La2CuS4 (P21/m); r²SCAN; K0: 71 GPa
Ti4CuSi4 (C2/m); r²SCAN (remark: metallic, and in good metals electrons carry most of the heat); Pugh's ratio B/G: 1.55; P-wave velocity VP: 7.87 km/s; transverse sound velocity: 4.63 km/s; average sound velocity: 5.13 km/s; θD: 627 K; theoretical minimum κL: 1.6 W/(m·K)
Ca7IrN6 (Ibam); r²SCAN; Ir–N nearest-neighbor distance: 1.99 angstrom; Ca–N nearest-neighbor distance: 2.33 angstrom
CsRbK2OBr2 (I4mm); HSE06; calculated smallest direct gap: 2.31 eV; calculated energy gap including spin-orbit interaction: 2.30 eV
Ag2MgSiSe4 (I-42m); HSE06; calculated energy gap: 1.83 eV
Ta2NbZn (P21/m); r²SCAN; ε1 at 633 nm: -4.4; ε2 at 633 nm: 18
Sc3RhZn3Ge2 (P-62m); r²SCAN; cell volume per atom: 17.1 Å^3/atom
Sr3AgSbO6 (R-3c); r²SCAN; CBM effective mass: 0.39 m_e